| Compound | Space group | Theory | Remark | Harmonic average of the effective mass of holes over crystal directions [m₀] |
|---|---|---|---|---|
| BiAu2LiCl6 | R-3 | r2SCAN meta-GGA | doubtful | 1.875 |